{"formula": "β-Si3N4(0001) terminated with 6.0 NH2 and 6.0 NH groups per nm²", "case": "reaction N-SiH2I* + N → N-SiHI* + NH (hydrogen abstraction by a radical; following N-H* + SiH2I2 → N-SiH2I* + HI; the grafted Si is bonded to one NH of the surface), 1.50 nm² cell", "xc": "r²SCAN+rVV10", "vacuum-aligned highest occupied eigenvalue of the initial slab [eV]": -4.80, "energy of the slab's lowest unoccupied state relative to the vacuum level before reaction [eV]": -0.94, "outward dipole moment of the cell at the transition state relative to the unreacted surface [e Å]": -0.10}
{"formula": "H-terminated Si(111) (one H per top Si atom) with 5.2 H per nm² replaced by Cl", "case": "1.15 nm² cell", "xc": "r²SCAN+rVV10", "remark": "this method missed its lab check on level shifts", "valence band edge of the slab, referenced to the vacuum level [eV]": -5.79, "E_LUMO − E_vac of the slab [eV]": -4.53}
{"formula": "amorphous SiO2 with 1.4 free OH per nm²", "case": "etch step (*O)3Si(OH) + HF(g) + HF(g) → (*O)3SiF + HF(g) + H2O(g) (HF replacing OH, with a second HF as the proton's relay), at the Si that starts bonded to O at 1.62, O at 1.64, O at 1.64 and O at 1.66 Å, whose 1.62 Å bond breaks, 1.45 nm² cell", "xc": "r²SCAN+rVV10", "remark": "one patch of a glass that a learned potential made; one site of one small amorphous model; the surface is metastable, as it has a lower form", "pre-reaction highest occupied energy level of the slab with respect to vacuum [eV]": -8.00, "slab LUMO energy vs. vacuum before the reaction step [eV]": -2.22}
{"formula": "amorphous HfO2 with 6.7 OH per nm²", "case": "full inhibitor layer of CF3COOH (bound by CF3COOH + OH* → C2O2F3* + H2O), 1.19 nm² cell, 4.2 molecules per nm²", "xc": "r²SCAN+rVV10", "remark": "one patch of a glass that a learned potential made", "energy of the highest occupied electronic state of the slab with respect to the vacuum level [eV]": -6.88, "E_CBM − E_vac of the slab [eV]": -3.41}
{"formula": "fivefold site on the (01-12) surface of GaF3", "case": "2.01 nm² cell", "xc": "r²SCAN+rVV10", "valence band edge of the slab, referenced to the vacuum level [eV]": -10.25, "E_LUMO − E_vac of the slab [eV]": -5.76}
{"formula": "(NH2 + H)/AlN(10-10) at a coverage of one NH2 on each surface Al and one H on each surface N", "case": "reaction NH2* + H2S → SH* + NH3 (surface group's replacement), 0.93 nm² cell", "xc": "r²SCAN+rVV10", "vacuum-aligned highest occupied eigenvalue of the initial slab [eV]": -5.28, "energy of the slab's lowest unoccupied state relative to the vacuum level before reaction [eV]": -1.14, "energy of the slab's highest occupied state with respect to vacuum after reaction and desorption of any gaseous byproduct [eV]": -5.62, "energy of the slab's lowest unoccupied state relative to the vacuum level after reaction and removal of any gas-phase product [eV]": -1.55}
{"formula": "initially bare m-ZrO2(-111) after substitution of 5.3 O/nm² by 2 F per O removed", "case": "1.33 nm² cell", "xc": "HSE06//r²SCAN+rVV10", "valence band edge of the slab, referenced to the vacuum level [eV]": -9.51, "E_LUMO − E_vac of the slab [eV]": -4.32}
{"formula": "monolayer MoS2, after replacing 0.7 S per nm² by O", "case": "1.40 nm² cell", "xc": "r²SCAN+rVV10", "valence band edge of the slab, referenced to the vacuum level [eV]": -6.13, "E_LUMO − E_vac of the slab [eV]": -4.50}